## clean (010) face of orthorhombic NiSi (Pnma, shortest axis b), Ni atom (bonded to 4 C, and to Si and 2 Ni of the surface) of intact adsorbed Ni(CO)4, areal coverage of 0.89 per square nanometer
r²SCAN ΔSCF on r²SCAN+rVV10 geometries results
remark: its lab check passed, but had no case like this; the thin slab distorts; the surface is metastable, as it has a lower form; partly dissociated, with a bond stretched by over 18%; at best metastable, as a reacted form is lower; less sure for a transition metal in a compound
core-level Ni 2p3/2 binding-energy shift (relative to the substrate's own line): 0.32 eV
initial-state part of the Ni 2p3/2 shift (relative to the substrate's own line): 0.27 eV
final-state (screening) part of the Ni 2p3/2 shift (relative to the substrate's own line): 0.05 eV